NbN (space group Fm-3m); DFT (PBEsol) (remark: without LO-TO splitting); highest-frequency Γ mode without LO–TO splitting: 406 cm-1